Computed values

Co2PtNi (Pmmm), neutral Ni-on-Co antisite, 32-atom cell
functional: DFT (PBEsol)
avg. 1NN radial relaxation around the defect (+ outward, − inward): 0.006 Å
largest displacement magnitude among host-lattice atoms: 0.023 Å

SnSi2CGe2 (Imm2, #44), neutral Ge antisite on the Sn site, 30 atoms per supercell
functional: DFT (PBE)
avg. 1NN radial relaxation around the defect (+ outward, − inward): -0.149 Å
largest displacement magnitude among host-lattice atoms: 0.156 Å

LiRhAl2 (I4/mmm, #139), neutral vacancy on the Rh sublattice, 32-atom supercell at +2% (001) epitaxial strain
functional: DFT (PBEsol)
avg. 1NN radial relaxation around the defect (+ outward, − inward): 0.046 Å
largest displacement magnitude among host-lattice atoms: 0.061 Å

ordered InSb0.75As0.25 (P-43m, #215), neutral Sb antisite on the As site, 32 atoms per supercell
functional: DFT (PBEsol)
avg. 1NN radial relaxation around the defect (+ outward, − inward): 0.143 Å
largest displacement magnitude among host-lattice atoms: 0.143 Å

Hf2CS (R-3m, #166), neutral vacancy on the S sublattice, 28 atoms per supercell
functional: DFT (PBE)
avg. 1NN radial relaxation around the defect (+ outward, − inward): -0.026 Å
largest displacement magnitude among host-lattice atoms: 0.030 Å

ordered Al1.5Ga0.5O3 (R3, #146), neutral vacancy on the O sublattice (site 1 of 2), 40 atoms per supercell
functional: DFT (PBE)
avg. 1NN radial relaxation around the defect (+ outward, − inward): -0.067 Å
largest displacement magnitude among host-lattice atoms: 0.545 Å

4H-Ge (P63/mmc), neutral Ge vacancy (site 1 of 2), 32-atom cell
functional: DFT (PBE)
avg. 1NN radial relaxation around the defect (+ outward, − inward): -0.223 Å
largest displacement magnitude among host-lattice atoms: 0.369 Å

TaNb3S8 (P2/m), neutral Nb vacancy (site 3 of 3), 24-atom cell
functional: PBE+D3(BJ)
avg. 1NN radial relaxation around the defect (+ outward, − inward): -0.068 Å
largest displacement magnitude among host-lattice atoms: 0.213 Å

Th2SiGe (Pmc21), neutral Th vacancy (next to 4 Ge and 3 Si), 32-atom cell
functional: DFT (r2SCAN)
avg. 1NN radial relaxation around the defect (+ outward, − inward): 0.036 Å
largest displacement magnitude among host-lattice atoms: 0.241 Å

Ti2AlC MAX phase (P63/mmc), neutral Ti vacancy, 32-atom cell
functional: DFT (PBEsol)
avg. 1NN radial relaxation around the defect (+ outward, − inward): 0.073 Å
largest displacement magnitude among host-lattice atoms: 0.073 Å

Cs4HfZrI12 (R-3m, #166), neutral vacancy on the Cs sublattice (site 1 of 2), 36 atoms per supercell
functional: DFT (PBEsol)
avg. 1NN radial relaxation around the defect (+ outward, − inward): -0.002 Å
largest displacement magnitude among host-lattice atoms: 0.090 Å

TaWS2Se2 (P3m1, #156), neutral vacancy on the W sublattice, 24 atoms per supercell
functional: PBE+D3(BJ)
avg. 1NN radial relaxation around the defect (+ outward, − inward): 0.014 Å
largest displacement magnitude among host-lattice atoms: 0.114 Å